Computed values

Within r2SCAN+D3(BJ)-ATM, tetragonal ZrPd2Al5 [I4/mmm] is found to have a density of electronic states g(E) within roughly 0.2 eV on either side of the Fermi level of 0.187 states/eV per atom.

Within DFT-r2SCAN, the (010) surface of Ni2Si [Pmmn] (7.5 Å film) is found to have a density of electronic states g(E) within roughly 0.2 eV on either side of the Fermi level of 0.609 states/eV per atom.

The (001) face of orthorhombic CoGa2Al6 [Immm] (film thickness 18.7 Å) was studied in DFT (LDA), where its density of electronic states g(E) within roughly 0.2 eV on either side of the Fermi level equals 0.366 states/eV per atom.

Within DFT-HSE06, the (110) face of tetragonal Zr4CN [I4_1md] (film thickness 5.4 Å) is found to have a density of electronic states g(E) within roughly 0.2 eV on either side of the Fermi level of 0.545 states/eV per atom.

Within DFT-PBEsol, rhombohedral Ta5W2 [R-3m] is found to have a density of electronic states g(E) within roughly 0.2 eV on either side of the Fermi level of 0.967 states/eV per atom, a Hill-averaged shear modulus G_H of 81.35 GPa, an E_VRH of 218.9 GPa, an elastic stiffness coefficient c11 of 340.5 GPa, an elastic stiffness coefficient c12 of 183.4 GPa and an elastic stiffness coefficient c13 of 175.4 GPa.

Within HSE12s, a (001) thin film of Ti5Ru6As (film thickness ~13 Å, plane indexed on the ordered lattice) is found to have a density of electronic states g(E) within roughly 0.2 eV on either side of the Fermi level of 0.458 states/eV per atom.

Within DFT-r2SCAN, the (100) surface of In2AlSb3 [Pmmn] (10.0 Å film) is found to have a density of electronic states g(E) within roughly 0.2 eV on either side of the Fermi level of 0.326 states/eV per atom.

Within DFT-r2SCAN, Au4Cu4Sn [I4/m] is found to have a density of electronic states g(E) within roughly 0.2 eV on either side of the Fermi level of 0.290 states/eV per atom.

The (110) face of tetragonal Y3ZnGa2 [P4/mmm] (film thickness 7.4 Å) was studied in DFT-r2SCAN (remark: doubtful: the cell's symmetry or starting geometry may have kept it from a lower structure), where its density of electronic states g(E) within roughly 0.2 eV on either side of the Fermi level equals 0.834 states/eV per atom.

Within DFT-r2SCAN, the (11-20) face of rhombohedral ScZrN2 [R-3m] (film thickness 9.6 Å) (remark: doubtful) is found to have a density of electronic states g(E) within roughly 0.2 eV on either side of the Fermi level of 0.372 states/eV per atom.

Within DFT-PBEsol, a (11-20) thin film of HfAgZn (t ≈ 9 Å, outermost Ag atoms replaced with Mg) is found to have a density of electronic states g(E) within roughly 0.2 eV on either side of the Fermi level of 0.687 states/eV per atom.

Within DFT-HSE06, hexagonal Zr4SnC2Sb [P-6m2] is found to have a density of electronic states g(E) within roughly 0.2 eV on either side of the Fermi level of 0.412 states/eV per atom.

Within HISS, MoPtPd [Imm2] is found to have a density of electronic states g(E) within roughly 0.2 eV on either side of the Fermi level of 0.455 states/eV per atom and an average v_F of 6.329 10⁵ m/s.

Within DFT-HSE06, a (010) thin film of TaPd6Cu5 (film thickness ca. 12 Å, Miller indices {110} in the underlying tetragonal lattice, Ni substitution at the outermost Cu positions) is found to have a density of electronic states g(E) within roughly 0.2 eV on either side of the Fermi level of 0.243 states/eV per atom, a spin polarization ratio near the Fermi energy of -3.09 % and a max. atomic spin moment m_s of 1.043 μB.

The (101) face of tetragonal SrLa4 [I4/mmm] (film thickness 11.0 Å) was studied in DFT-r2SCAN (remark: doubtful), where its density of electronic states g(E) within roughly 0.2 eV on either side of the Fermi level equals 1.737 states/eV per atom.

Within DFT-PBEsol, the (110) surface of RhCu8 [I4/mmm] (16.1 Å film) is found to have a density of electronic states g(E) within roughly 0.2 eV on either side of the Fermi level of 0.458 states/eV per atom.

Within HSE12, the (100) face of tetragonal Ba2RhPdGa [P4/nmm] (film thickness 8.9 Å) is found to have a density of electronic states g(E) within roughly 0.2 eV on either side of the Fermi level of 0.341 states/eV per atom.

Within BEEF-vdW, the (100) face of monoclinic Zr2MoN3 [C2/m] (film thickness 5.7 Å) is found to have a density of electronic states g(E) within roughly 0.2 eV on either side of the Fermi level of 0.353 states/eV per atom.

Within HISS, orthorhombic molybdenum diphosphide [Cmc2_1] is found to have a density of electronic states g(E) within roughly 0.2 eV on either side of the Fermi level of 0.108 states/eV per atom.

Hf3Mo2Pd [Cmmm] was studied in DFT (LDA), where its density of electronic states g(E) within roughly 0.2 eV on either side of the Fermi level equals 1.002 states/eV per atom.

The (100) face of monoclinic Fe2Co3Ni4 [C2/m] (film thickness 10.0 Å) was studied in HISS (remark: doubtful: the run may have ended in a false, metastable or unconverged electronic or spin state), where its density of electronic states g(E) within roughly 0.2 eV on either side of the Fermi level equals 0.175 states/eV per atom, its spin polarization ratio near the Fermi energy equals 23.86 % and its max. atomic spin moment m_s equals 3.347 μB.

Within DFT-HSE06, the (100) surface of CoNbGe2 [P4/nmm] (12.9 Å film) is found to have a density of electronic states g(E) within roughly 0.2 eV on either side of the Fermi level of 0.326 states/eV per atom.

cubic Li2PtAl [F-43m] was studied in HSE12s, where its density of electronic states g(E) within roughly 0.2 eV on either side of the Fermi level equals 0.301 states/eV per atom and its average v_F equals 9.879 10⁵ m/s.

A (010) thin film of LuNi (thickness ≈ 8 Å) was studied in DFT-PBEsol, where its density of electronic states g(E) within roughly 0.2 eV on either side of the Fermi level equals 0.723 states/eV per atom.

Within DFT-HSE06, the (010) face of orthorhombic Ti2PtAl3 [Cmmm] (film thickness 12.0 Å) is found to have a density of electronic states g(E) within roughly 0.2 eV on either side of the Fermi level of 0.444 states/eV per atom.

Within DFT-r2SCAN, a (100) thin film of LuFe4Ge2 (thickness ≈ 10 Å) is found to have a density of electronic states g(E) within roughly 0.2 eV on either side of the Fermi level of 0.809 states/eV per atom, a spin polarization ratio near the Fermi energy of -17.93 % and a max. atomic spin moment m_s of 2.690 μB.

trigonal Mg6RhAg2 [P-3m1] was studied in DFT-PBEsol, where its density of electronic states g(E) within roughly 0.2 eV on either side of the Fermi level equals 0.378 states/eV per atom, its Hill-averaged shear modulus G_H equals 21.80 GPa, its E_VRH equals 58.51 GPa, its elastic stiffness coefficient c11 equals 121.8 GPa, its elastic stiffness coefficient c12 equals 46.71 GPa and its elastic stiffness coefficient c13 equals 24.54 GPa.

cubic ScZrPtPd [F-43m] was studied in DFT-HSE06, where its density of electronic states g(E) within roughly 0.2 eV on either side of the Fermi level equals 0.616 states/eV per atom and its average v_F equals 5.488 10⁵ m/s.

monoclinic trivanadium tetrasulfide [C2/m] was studied in SOGGA (remark: not the ground state), where its density of electronic states g(E) within roughly 0.2 eV on either side of the Fermi level equals 0.423 states/eV per atom, its spin polarization ratio near the Fermi energy equals 10.98 % and its max. atomic spin moment m_s equals 1.669 μB.

tetragonal HfTi2Ga2 [P4/mbm] was studied in r2SCAN+SOC, where its density of electronic states g(E) within roughly 0.2 eV on either side of the Fermi level equals 0.945 states/eV per atom.

The (001) face of orthorhombic FeCoNi [Pnma] (film thickness 3.7 Å) was studied in DFT-r2SCAN, where its density of electronic states g(E) within roughly 0.2 eV on either side of the Fermi level equals 0.659 states/eV per atom, its spin polarization ratio near the Fermi energy equals -65.44 % and its max. atomic spin moment m_s equals 3.215 μB.

The (010) face of monoclinic NiAgSe3 [C2/m] (film thickness 5.8 Å) was studied in DFT (LDA), where its density of electronic states g(E) within roughly 0.2 eV on either side of the Fermi level equals 0.344 states/eV per atom.